First-principles data

HISS predicts that interstitial H near the interface of SiO2 on Si(001) (0.5 Å into the Si from interface 1, bonded to 2 Si at charge +1, bonded to 1 Si at charge -1) (remark: one site in one model; its depth differs with its charge; the same calculation in HSE06 missed its lab check) has an ε(+1/0) − E_VBM, Si of 0.96 eV and an ε(0/-1) − E_VBM, Si of 1.19 eV.

DFT-r2SCAN gives an O vacancy with added 2 H near the interface of HfSiO4 on Si(001) (0.4 Å into the amorphous HfSiO4 from interface 1, the upper (001) face of Si against HfSiO4) (remark: one site in one model; a metastable level in HSE06; its depth differs with its charge; the same calculation in HSE06 missed its lab check) an ε(+2/+1) − E_VBM, Si of 0.70 eV.